Ta3CN2 (Imm2), +3.38% shear strain between [001] and [100] by DFT (PBE) => density of states within about 0.4 eV of the Fermi level 0.229 states/eV per atom